At the PBEsol+DMFT level, WNbS4 in P-6m2 shows a largest lasting moment of a d shell in the paramagnet of 0.233 μB, a largest instantaneous moment of a d shell of 1.690 μB and a mass enhancement of the quasiparticles of 1.135.

According to PBEsol+DMFT, Ta5W4Ni in P4/mmm has a largest lasting moment of a d shell in the paramagnet of 0.165 μB, a largest instantaneous moment of a d shell of 1.077 μB and a mass enhancement of the quasiparticles of 1.081.

According to PBEsol+DMFT, Ir3Co in I4/mmm has a largest lasting moment of a d shell in the paramagnet of 0.487 μB, a largest instantaneous moment of a d shell of 1.563 μB and a mass enhancement of the quasiparticles of 1.341.

According to PBEsol+DMFT, V5Se2 in I4/mmm has a largest lasting moment of a d shell in the paramagnet of 0.328 μB, a largest instantaneous moment of a d shell of 1.935 μB and a mass enhancement of the quasiparticles of 1.346.

According to PBEsol+DMFT, RbCrVCl6 in P-31m has a largest lasting moment of a d shell in the paramagnet of 3.025 μB and a largest instantaneous moment of a d shell of 3.142 μB.

According to PBEsol+DMFT, CuCrTe2 in Cm (remark: not the ground state) has a largest lasting moment of a d shell in the paramagnet of 3.531 μB and a largest instantaneous moment of a d shell of 3.723 μB.

According to PBEsol+DMFT, PrFeSi in P4/nmm has a largest lasting moment of a d shell in the paramagnet of 0.276 μB, a largest instantaneous moment of a d shell of 1.716 μB and a mass enhancement of the quasiparticles of 1.257.

At the PBEsol+DMFT level, TiSn2NbS8 in P3m1 shows a largest lasting moment of a d shell in the paramagnet of 0.228 μB, a largest instantaneous moment of a d shell of 1.683 μB and a mass enhancement of the quasiparticles of 1.167.

At the PBEsol+DMFT level, PbRuO3 in Pnma (at 4 GPa) shows a largest lasting moment of a d shell in the paramagnet of 0.807 μB, a largest instantaneous moment of a d shell of 1.673 μB and a mass enhancement of the quasiparticles of 1.862.

At the PBEsol+DMFT level, Nb5CoZn4 in P4/mmm (on the lattice of Hf5CoZn4) shows a largest lasting moment of a d shell in the paramagnet of 1.238 μB and a largest instantaneous moment of a d shell of 1.809 μB.

At the PBEsol+DMFT level, La2PdCuO6 in R-3 (+1% (0001) biaxial strain) shows a largest lasting moment of a d shell in the paramagnet of 0.813 μB and a largest instantaneous moment of a d shell of 1.118 μB.

At the PBEsol+DMFT level, NbAl6 in C2/m shows a largest lasting moment of a d shell in the paramagnet of 0.127 μB, a largest instantaneous moment of a d shell of 1.736 μB and a mass enhancement of the quasiparticles of 1.038.

At the PBEsol+DMFT level, MnHgF2 in C2/m shows a largest lasting moment of a d shell in the paramagnet of 4.924 μB and a largest instantaneous moment of a d shell of 4.931 μB.

At the PBEsol+DMFT level, HfFe2Pd9 in P4/mmm (-1% biaxial strain in the (110) plane) shows a largest lasting moment of a d shell in the paramagnet of 2.996 μB and a largest instantaneous moment of a d shell of 3.107 μB.

According to PBEsol+DMFT, Y3RuSn3Ge2 in P-62m has a largest lasting moment of a d shell in the paramagnet of 0.072 μB, a largest instantaneous moment of a d shell of 1.435 μB and a mass enhancement of the quasiparticles of 1.025.

At the PBEsol+DMFT level, Co2NiAl in Fm-3m (-0.8% [111] uniaxial strain) shows a largest lasting moment of a d shell in the paramagnet of 0.550 μB, a largest instantaneous moment of a d shell of 1.462 μB and a mass enhancement of the quasiparticles of 1.973.